Computed values

Compound, Symmetry, Case, Functional, Surface energy [J/m2]
(0 0 1) RuSeTe surface, "P213, No. 198", 6.2 Å thin film, PET-MAD-S 1.6 (machine-learned potential), 0.94
SrTeF6, C2/m, "(010) surface, 9.5 Å film", DFT-r2SCAN, 0.42